First-principles data

Formula; Symmetry; System; Functional; Result
B0.133Ga0.867N; P63mc; randomly mixed alloy; HSE06; calculated Eg^SOC 3.22 eV
BaW0.25Mo0.75O4; I41/a; randomly mixed alloy; HSE06; "calculated Eg^SOC 5.63 eV; calculated band-gap bowing 0.80 eV"